DFT results

In6Pd [No. 123], neutral Va_In defect (site 2 of 3), 28-atom host supercell; HSE06; mean density of states in a window of roughly ±0.4 eV centred on E_F: 0.415 states/eV per atom
Ca3PClIBr [No. 47]; r2SCAN-L; CBM effective mass: 0.39 m0